Simulation summary

- normal spinel Al2MgO4, Hg_{Al}, 1 in every 16 substituted: LDA (remark: doubtful: it includes the strain energy of another functional's geometry) substitutional energy 9.73 eV